DFT results

| Formula | System | Functional | Remark | Vacuum level of the positively polarized surface relative to the negatively polarized surface [eV] |
|---|---|---|---|---|
| a free-standing (001) film of 2 cation layers cut from polar orthorhombic (Pca21) Hf0.5Zr0.5O2 | polar axis c, Hf and Zr in alternate planes, with 1 × (OH⁻ added on the positive face and H⁺ added on the negative face) per 26 Å² cell | r2SCAN on r2SCAN+rVV10 geometries | not checked against measurements; it may have no barrier to the lower form; sensitive to the arrangement of H; only metastable | 0.38 |
| free-standing ZrO₂ slab (parent phase: polar orthorhombic Pca21, orientation: (001), cation layers: 6) | polar axis along c, 1×2 cell, OH⁻ added to the positive face and H⁺ to the negative face, 3 of each per 53 Å² cell | LDA on r2SCAN+rVV10 geometries | not checked against measurements; sensitive to the arrangement of H | 0.50 |
| free-standing HfO₂ slab (parent phase: polar orthorhombic Pca21, orientation: (011), cation layers: 8) | c-axis polarization, per 37 Å² cell: 2 extra F⁻ on the positive side, 2 F in place of O on the negative side | r2SCAN on r2SCAN+rVV10 geometries | not checked against measurements; it may have no barrier to the lower form; only metastable | 0.35 |